We ran PBE on Be6P2BiAs in Fmm2 and found that its average nearest-neighbor distance around Bi (CN = 6) is 2.530 Å.
When Ge$_{2}$ScBiSeTe$_{4}$ in Cm, No. 8 is calculated with PBEsol, the average nearest-neighbor distance around Bi (CN = 6) is 3.036 Å and the average nearest-neighbor distance around Sc (CN = 6) is 2.897 Å.